When monoclinic Sr2SnSiGe (Pm, no. 6) is calculated with PET-MAD-S 1.6 (machine-learned potential), the lowest optical phonon at the zone centre (negative if imaginary) is 51.42 cm⁻¹.
We ran PET-MAD-S 1.6+D3(BJ) (machine-learned potential) on trigonal Sr3SSe2 (P-3m1, no. 164) (under 1 GPa pressure) and found that its volume is 28.6 Å³ per atom.